DFT results

Formula, System, Theory, Remark, "Shortest interfacial O-Si bond, adsorbate O to substrate Si [Å]"
"EtOH adsorbed on bare NiSi(010), in the setting Pnma, whose b is the shortest axis", "adsorbed as the whole molecule, 0.89 per square nanometre", vdW-DF2, "the thin slab distorts; the surface is metastable, as it has a lower form", 1.96